First-principles data

We ran LAK on r2SCAN geometries on an H atom (neighbours Ga at 1.58 Å (which has 3 O), In at 2.13 Å (4 O); nearest O at 2.59 and 2.79 Å) at an O vacancy holding one H (charge 0; as H on metal; the missing O was bonded to 1 In and 2 Ga; nearest metals Ga at 1.7 Å, In at 2.3 Å, Ga at 2.5 Å, Ga at 3.5 Å and Zn at 3.6 Å) in underdense amorphous InGaZnO₄ of density 5.53 g/cm³ (remark: a learned potential made the glass; it may ionize in a larger cell; this form is never the stable one in HSE06) and found that its s-channel spin population in the atom's projector augmented-wave sphere is 0.014 electrons.